{"formula": "Rb2TeO3", "sg": "P321", "xc": "HSE06", "calculated minimum direct energy gap [eV]": 4.940}
{"formula": "N2H8AtCl", "sg": "F-43m", "case": "at 6 GPa", "xc": "HSE06+BSE", "RI at 589 nm (incl. excitons)": 2.031}
{"formula": "InNi2PdSb", "sg": "P3m1", "case": "at 2.5 GPa", "xc": "AM05", "atomic volume [Å³ per atom]": 16}
{"formula": "Rh6AlHf2Sc3", "sg": "Immm", "xc": "PBEsol", "mass per unit volume [g/cm³]": 9.858, "mean nearest-neighbor separation [angstrom]": 2.713, "cell length a [angstrom]": 4.518, "cell parameter along the b axis [angstrom]": 6.258, "c [angstrom]": 13.54, "mean separation ⟨d⟩ between hafnium and its 8 closest neighbors [angstrom]": 2.752}